rev-vdW-DF2 run on the reaction Ru(C2H5)* → Ru(CH3CH)* + H* on Ru(10-15) (remark: this method missed its lab check) finished: activation energy from the adsorbed reactant = 0.38 eV